Simulation summary

r²SCAN predicts that W$_3$Cr$_{13}$ (Amm2, orthorhombic) has a ρλ along the worst axis of 43.7 ×10⁻¹⁶ Ω m² and a current spin polarization of 17 %.

r²SCAN predicts that SmV$_2$O$_6$(IO$_3$) (Pbcm, orthorhombic) has an average partial charge on samarium by Bader partitioning of 2.35 e, an average partial charge on vanadium by Bader partitioning of 2.30 e, an average partial charge on iodine by Bader partitioning of 2.75 e and an average partial charge on oxygen by Bader partitioning of -1.08 e.